First-principles data

At the r2SCAN meta-GGA level, Mg5Pd6Au (Immm) shows a shear modulus of 47.2 GPa, a Young's modulus of 125 GPa, a Poisson ratio of 0.32, a density of 8.45 g/cm³, a hydrostatic bulk modulus of 116 GPa and a universal anisotropy index of 1.4.
According to r2SCAN meta-GGA, Sc4Ru2RhSn (R-3m) has a mean Bader basin volume (Sc) of 10.5 Å³, a mean Bader basin volume (Ru) of 24.9 Å³, a mean Bader basin volume (Rh) of 23.7 Å³ and a mean Bader basin volume (Sn) of 26.1 Å³.
According to r2SCAN shifted to the HSE06 gap, BaZnSiO4 (barium zinc orthosilicate) (Cm) has a refractive index at long wavelengths of 1.68, an electronic permittivity of 2.83, a refractive index at 589 nm of 1.70, a birefringence at long wavelengths of 0.020, a birefringence at 589 nm of 0.021 and a Abbe number of 53.
At the r2SCAN+U level, Ra2FePaO6 (Fm-3m) shows a mean Bader charge (Ra) of 1.62 e, a mean Bader charge (Fe) of 1.92 e, a mean Bader charge (Pa) of 2.84 e and a mean Bader charge (O) of -1.33 e.
According to r2SCAN meta-GGA, Ni2Zn3 (P4/mmm) has a unscreened plasma energy of free electrons of 5.69 eV, a least unscreened plasma energy over polarisations of 5.11 eV, a lowest plasmon of 13.71 eV, a plasmonic quality −ε1/ε2 at 633 nm of 0.58, a sunlight absorbed by an opaque piece of 34 % and a daylight through a 10 nm film of 33 %.
According to r2SCAN meta-GGA, SrPd3Si2 (P6/mmm) has an electrons per atom (filled shells, Pd 4d) of 9.3, a band centre from the Fermi level (filled shells, Pd 4d) of -3.94 eV, an electrons per atom (filled shells, Si 3p) of 3.0 and a band centre from the Fermi level (filled shells, Si 3p) of -3.87 eV.
According to r2SCAN meta-GGA, Ti3CoNi2 (P-3m1) has an electrons per atom (filled shells, Ti 3d) of 3.0, a band centre from the Fermi level (filled shells, Ti 3d) of -2.18 eV, an electrons per atom (filled shells, Co 3d) of 7.8, a band centre from the Fermi level (filled shells, Co 3d) of -2.64 eV, an electrons per atom (filled shells, Ni 3d) of 8.8 and a band centre from the Fermi level (filled shells, Ni 3d) of -2.59 eV.
According to r2SCAN+rVV10, CsNa2SbBr6 (R3) has a nearest neighbours (Sb–Br) of 2.77 Å, a nearest neighbours (Na–Br) of 2.87 Å and a nearest neighbours (Cs–Br) of 3.48 Å.
At the r2SCAN meta-GGA level, HfNbMnFe (F-43m) shows an absorption of a small sphere in water (400 to 700 nm) of 7.8 μm²/μm³ and an absorption of a small sphere in water (700 to 1350 nm) of 3.8 μm²/μm³.
At the r2SCAN meta-GGA level, Sc4ZnGa (P2_1/m) shows an interband ε2 (3 eV) of 13 and an interband ε2 (5 eV) of 5.5.
According to r2SCAN+rVV10, CaLa2YSb4 (P2/m) has a wavelength (dip in reflectance) of 500 nm and a reflectance (dip in reflectance) of 27 %.
According to r2SCAN shifted to the HSE06 gap, AcScGa2O6 (R-3) has a refractive index at 589 nm (across c) of 1.89 and a refractive index at 589 nm (along c) of 1.90.
According to r2SCAN+SOC, TlNbOCl4 (C2) has a valence spin splitting of 0.00 meV, a conduction spin splitting of 3 meV and a conduction spin splitting coefficient α of 0.08 eV Å.
According to r2SCAN meta-GGA, MgIn8Ga6 (R-3) has a plasma frequency of 5.65 eV, a rms Fermi velocity of 8.58 ×10⁵ m/s, a resistivity times mean free path of 14.2 ×10⁻¹⁶ Ω m², a lowest plasma frequency of 5.64 eV, a highest plasma frequency of 5.68 eV and a resistivity times mean free path along best axis of 13.6 ×10⁻¹⁶ Ω m².
At the r2SCAN meta-GGA level, La2TiAu3Al4 (P-4m2) shows a mean Bader charge (La) of 1.53 e, a mean Bader charge (Ti) of 0.88 e, a mean Bader charge (Au) of -2.70 e and a mean Bader charge (Al) of 1.04 e.
According to r2SCAN meta-GGA, ZrCuGeAs (P4/nmm) has a field gradient Vzz (Zr) of 1.15 ×10²¹ V/m², a field gradient's asymmetry (Zr) of 0.00, a quadrupole coupling size (Zr) of 4.89 MHz, a highest NQR line (Zr) of 1.47 MHz, a field gradient Vzz (Cu) of 1.35 ×10²¹ V/m² and a field gradient's asymmetry (Cu) of 0.00.